Calculated properties

Within r2SCAN-D4//PBE0-D3(BJ), the gas-phase reaction SbCl2(OMe) → SbCl2 + OMe (remark: not checked against measurements) is found to have a bond strength as the dissociation enthalpy at T = 298 K of 285.6 kJ/mol. the gas-phase reaction CrO2Cl2 → CrOCl2 + O was studied in CCSD(T)//PBE0-D3(BJ) (remark: not checked against measurements; the program warned about an electronic state; a large T1 diagnostic), where its bond strength as the dissociation enthalpy at T = 298 K equals 393.9 kJ/mol.